Calculated properties

r2SCAN gives ZnV₂N (112̄0) (space group R3̄m, no. 166) (t_film = 8.6 Å) a surface energy of 2.37 J/m2. PBEsol predicts that the (110) surface of Ir5CuAl4 (space group P4/mmm) (6.3 Å film) has a surface energy of 2.42 J/m2.